Calculated properties

compound; space group; case; functional; remark; result
amorphous SiO₂ with 4.1 OH/nm²; -; "reaction O-H* + MoCl5 → O-MoCl4* + HCl at a full inhibitor layer of pivalic acid (bound by tBuCOOH + OH* → C5H9O2* + H2O; 2.8 per nm²), less one molecule per cell,, 1.45 nm² supercell, gas pressure 10 Pa"; transition-state theory on r2SCAN+rVV10; "not checked against measurements; one patch of a glass that a learned potential made; the slab has a lower form; with estimated vibrations"; "log10 of the net rate per site in s⁻¹ at 250 °C, for this reaction in the absence of competing ones -0.8; log10 of the net rate per site in s⁻¹ at 400 °C, for this reaction in the absence of competing ones -0.7; log10 of the net rate per site in s⁻¹ at 550 °C, for this reaction in the absence of competing ones -0.7"
the third intermediate in the aqueous cleavage of the Si-O bond of Si(OSiH3)F2-OSiH3 (a cluster model of SiO2) by F⁻ with NH4⁺; -; "3 further explicit waters, etchant at 1 mol/L, its parts already together, associative path; at this point: adduct"; ωB97M-V/SMD//B3LYP-D4; -; "Si(central)–O(leaving) Wiberg index 0.55; IAO partial charge of the central Si 1.93 e; IAO charge on the leaving O -1.01 e"
an isolated pair of neutral B and Tl atoms; -; lowest electronic state found, relative to the separate atoms; scalar-relativistic LDA; not checked against measurements; "E_int at R = 0.2 Å 6428.0 eV; E_int at R = 0.25 Å 3983.7 eV; E_int at R = 0.3 Å 2624.2 eV; E_int at R = 0.35 Å 1784.5 eV; E_int at R = 0.4 Å 1250.4 eV; E_int at R = 0.45 Å 903.4 eV"
InGaZnO₄ in the amorphous phase; -; O atom (bonded to 1 In, 1 Ga and 1 Zn at 1.89 to 2.02 Å), undefected host, quenched structure no. 7; r²SCAN; "such values missed their lab check; a learned potential made the glass"; "C_Q(¹⁷O) 4.91 MHz; η_Q 0.59"
pair of neutral Ba and Re atoms in vacuum; -; lowest-energy electronic solution found, head-on encounter, energy as E_CM; scalar-relativistic Hartree-Fock; "not checked against measurements; lacks spin-orbit coupling, which matters here"; "minimum internuclear distance at a collision energy of 3 eV 2.300 angstrom; minimum internuclear distance at a collision energy of 10 eV 1.865 angstrom; minimum internuclear distance at a collision energy of 30 eV 1.578 angstrom; minimum internuclear distance at a collision energy of 100 eV 1.283 angstrom"
the reaction tmm* + O* → CH2C(CH)CH2* + OH* on Ru(0001); -; tmm: trimethylenemethane; harmonic transition-state theory on rev-vdW-DF2; this method missed its lab check on barriers; "log10 of the forward rate constant in s⁻¹ at 200 °C, per site at unit coverages -5.0; log10 of the forward rate constant in s⁻¹ at 300 °C, per site at unit coverages -1.8; log10 of the forward rate constant in s⁻¹ at 400 °C, per site at unit coverages 0.5; common logarithm of the rate constant of the back reaction in s⁻¹ per site, at 300 °C and unit coverages 5.2"
non-crystalline In-Zn oxide of metal composition In:Zn = 2:1; -; O atom (bonded to 1 In and 3 Zn at 1.94 to 2.25 Å), undefected host, quenched structure no. 2; r²SCAN; "such values missed their lab check; a learned potential made the glass"; "C_Q(¹⁷O) 1.89 MHz; η_Q 0.44"
Chevrel phase InMo₆Se₈; R3̄; geometry optimized at the r²SCAN level; PBEsol + Boltzmann transport with a constant mean free path; not checked against measurements; "three-axis average of the transverse orbital MR at a field-mean free path product of 100 T nm 2.2 %; three-axis average of the transverse orbital MR at a field-mean free path product of 1000 T nm 59 %; orbital contribution to the longitudinal magnetoresistance at Bλ = 100 T nm, averaged over x, y and z 1.4 %; orbital contribution to the longitudinal magnetoresistance at Bλ = 1000 T nm, averaged over x, y and z 36 %"
Si₄O₅N₂ glass; -; one CO2 molecule; r2SCAN+rVV10; "not checked against measurements; a learned potential made the glass; for the intact gas, which may also react with the glass"; "activation energy for permeation, from the gas phase to the top of the easiest path through the glass (median of 5 cells) 1.39 eV; ZPE-corrected permeation barrier (highest point on the lowest-barrier path through the glass, relative to the free gas, median of 5 cells) 1.44 eV; 5-cell median of the bottleneck energy on the easiest diffusion path through the glass, relative to the most stable site 1.93 eV; activation energy for diffusion with ZPE correction (peak of the most favourable route through the glass, measured from the lowest-energy site, median across 5 cells) 1.95 eV"
4H-SiC; -; B_Si-Cᵢ pair, 4H polytype, charge +1, Cs symmetry, local vibrational mode: the 2nd highest of 5; r²SCAN; -; "fraction of the mode's kinetic energy localized on the defect's C atom 0.54; modal kinetic energy fraction (one C at 1.47 Å from the defect C) 0.24; modal kinetic energy fraction (one C at 1.48 Å from the defect C) 0.17; polar angle θ of the displacement relative to c (defect C) 34 °"
YWC2; Pnma; r2SCAN structure, axes b < a < c; HSE06; -; Sharvin conductance per unit area through the (111) plane 0.358 ×10¹⁵ S/m²
gas-phase reaction WF5(OEt) → WF5 + OEt; -; -; a collision-limit estimate on ωB97M(2)//PBE0-D3(BJ); not checked against measurements; "log10(k∞,max/s⁻¹) at 200 °C -22.5; log10(k∞,max/s⁻¹) at 300 °C -15.0; log10(k∞,max/s⁻¹) at 400 °C -9.8"
bare TiN(100); -; "O atom (bonded to C, and to Ti of the surface; O-C 1.24 Å, O-surface Ti 2.10 Å) of intact adsorbed W(CO)6, coverage 0.86 per nm²"; r2SCAN ΔSCF on r2SCAN+rVV10 geometries; its lab check passed, but had no case like this; O 1s core-electron binding energy (CEBE) from E_F on a scale anchored to one measured line 531.76 eV
transition state of the gas-phase reaction MoOF4 + Si(OH)(NH2)3 → MoO(OSi(NH2)3)F3 + HF; -; "singlet path; second reactant: a molecular model of a silanol on nitride; surface modeled: silicon nitride"; ωB97X-D3(BJ); -; "length of the breaking Mo–F bond 2.18 angstrom; Mayer bond order (MBO) of the Mo–F bond being broken 0.44; length of the breaking H–O bond 1.17 angstrom; Mayer bond order (MBO) of the H–O bond being broken 0.48; d(Mo–O) of the forming bond 2.00 angstrom; Mayer bond order of the forming Mo-O bond 0.69"
dissociation of adsorbed SiH₃OH into adsorbed SiH₂OH and H on Mo(321); -; -; rev-vdW-DF2; "this method missed its lab check; it probably has a faster way to split"; "E_TS − E_IS, with the adsorbed reactant as initial state 0.13 eV; E_TS relative to the gas-phase reactant -2.27 eV"
pristine NiAl(110); -; F atom (bonded to Al of the surface) of adsorbed atomic F, coverage 1.08 × 10¹⁴ cm⁻²; r2SCAN on r2SCAN+rVV10 geometries; -; "ground-state QTAIM charge of F -0.87 e; Bader charge on core-ionised F, counting the hole's positive charge -0.07 e; adsorbate Bader electron gain in the core-hole state (overstates charge transfer) 0.21"
organosilicate glass (SiCOH) with one methyl group to each Si (modelled as Si22C22O33H66); -; reaction Si-O + NH3 → Si-NH2 + H-O of one molecule with one Si-O bond, mean over 3 typical bonds; PBE0-D3(BJ) on r2SCAN+rVV10 geometries; "the same calculation in r2SCAN+rVV10 missed its lab check on reaction energies; the glass is a bond-switching model"; reaction energy ΔE referenced to the isolated molecule and the bare glass, negative if favorable 0.51 eV
the aqueous equilibrium [Au(H2O)2]⁺ + CH2N5⁻ ⇌ [Au(CH2N5)(H2O)] + H2O; -; ligand, in any protonation state: 5-aminotetrazolate; DLPNO-CCSD(T)/CBS//B3LYP-D4 plus ωB97M-V/SMD solvation with no outer waters; "the same calculation in ωB97M-V/SMD missed its lab check; the method's mean absolute error on like measurements is 9.5 log units"; log₁₀ K_bind (25 °C) 17.5
diamond cubic Si; Fd-3m; Bi on Si's site, net spin 0 μB at charge +1 and 1 μB at charge 0; HISS + one-dimensional multiphonon theory with HSE06 coupling; "depends on the cell's size; such values missed their lab check badly, and real capture can be far faster"; σ_n (direct multiphonon, 300 K, q = +1) 1.2e-14 cm²
non-crystalline In-Zn oxide of metal composition In:Zn = 1:2; -; "O atom (bonded to 1 In and 3 Zn; 3.30 Å from the defect) at interstitial H (charge +1; as a hydroxyl; nearest metals Zn at 2.3 Å, In at 2.6 Å, In at 2.8 Å, In at 2.9 Å and Zn at 3.2 Å)"; HSE06 on r2SCAN geometries; "such values missed their lab check; a learned potential made the glass"; C_Q(¹⁷O) 2.16 MHz
polar o-phase (Pca21) ZrO₂ (101) film with 8 layers of metal ions and vacuum on both sides; -; polar axis c, with 1 × (O²⁻ added on the positive face and O²⁻ taken off on the negative face) per 37 Å² cell; r2SCAN+rVV10; not checked against measurements; "mean d(M–O_2c) at the P⁻ surface 2.06 angstrom; Bader charge averaged over O atoms bound to 2 cations on the face with negative polarization charge -1.32 e; mean d(M–O_3c) at the P⁻ surface 2.12 angstrom; Bader charge averaged over O atoms bound to 3 cations on the face with negative polarization charge -1.32 e"
[Zn(C₂H₃O₂)₂(H₂O)₄] (solvent: water); -; "octahedral, singlet, ligand bound by 2 carboxyl O; ligand, in any protonation state: acetate"; ωB97M-V/SMD//B3LYP-D4 with 12 explicit outer waters; -; total charge on the outer waters from IAO population analysis -0.07 e
gas-phase formation of BCl₂NH₂ and HCl from BCl₃ and NH₃ by protonolysis; -; -; transition-state theory with Eckart tunneling on PBE0-D3(BJ)//ωB97X-D3(BJ); the same calculation in ωB97M-V missed its lab check on rates; "log10(k_∞/cm³ molecule⁻¹ s⁻¹) at 100 °C -14.2; log10(k_∞/cm³ molecule⁻¹ s⁻¹) at 200 °C -13.9; log10(k_∞/cm³ molecule⁻¹ s⁻¹) at 300 °C -13.8; log10(k_∞/cm³ molecule⁻¹ s⁻¹) at 400 °C -13.6"
gaseous Mg(OH); -; name: hydroxomagnesium; PBE0-D3(BJ)//ωB97X-D3(BJ); not checked against measurements; "vertical ionization potential 7.62 eV; adiabatic ionization energy 7.54 eV; EA_v 1.02 eV; adiabatic electron affinity EA_ad 1.11 eV; E(neutral) − E(anion) at the anion's equilibrium geometry 1.15 eV"
pair of neutral Rb and Ru atoms in vacuum; -; lowest electronic state found, relative to the separated-atom limit; scalar-relativistic Hartree-Fock; not checked against measurements; "E_int at R = 2.2 Å 2.719 eV; E_int at R = 2.4 Å 1.615 eV; E_int at R = 2.6 Å 0.970 eV"
the gas-phase ion-pair formation e⁻ + MnO(OH) → MnO⁺ + OH⁻ + e⁻; -; -; CCSD(T)//ωB97X-D3(BJ); not checked against measurements; minimum energy thermochemically required for the reaction at 0 K 10.62 eV
gaseous OsMe3⁺; -; cation of: trimethylosmium; ωB97M-V//ωB97X-D3(BJ); -; ground state multiplicity M 3
AlH(CH₃) adsorbed on Al₃Sc(111) exposing both Al and Sc atoms; -; -; r2SCAN+rVV10//rev-vdW-DF2; "the same calculation in rev-vdW-DF2 missed its lab check; some starts fell apart, so it may be short-lived"; reaction energy for formation from Al(s) and CH₄(g) -0.30 eV
Ag; Fm-3m; jump of one solute Fe atom into a neighboring Ag vacancy, 2.9 Å jump with fractional vector 0, 0.5, 0.5; r2SCAN + a wind-force scattering model; "this method missed its lab check; rough, as its electronic state may switch along the path; the functionals differ widely"; electron-wind coefficient K = Z*_wind ρ for current along the jump (negative for a push along the electron flow) -177 μΩ-cm
gas-phase reaction CH3CH2SH + cyclo[OSiH2OSiH2OSiH2OSiH2] → CH3CH2SSiH2OSiH2OSiH2OSiH2OH; -; "second reactant: a molecular model of a siloxane ring of four Si; surface modeled: silica"; PW6B95-D3(BJ)//ωB97X-D3(BJ); not checked against measurements; singlet TS enthalpy relative to isolated reactants (T = 298 K) 121.1 kJ/mol
one Hf atom on defect-free freestanding single-layer GaS; -; -; r2SCAN+rVV10; "not checked against measurements; the highest hop lies on one face, not in the crossing; a lower state that displaces an atom of the sheet isn't counted"; penetration barrier through the sheet from the most stable site 1.69 eV
Pt-doped Pd(111) (one substitutional dopant, site 4.5 Å below the surface); -; -; rev-vdW-DF2; this method missed its lab check on pure metals; energy to replace one palladium atom with platinum using the elemental solids as reservoirs -0.10 eV